Formula & Functional & Heat of formation [eV atom⁻¹] \\
\hline
alpha-Y$_2$Si$_2$O$_7$ & r2SCAN meta-GGA & -3.50 \\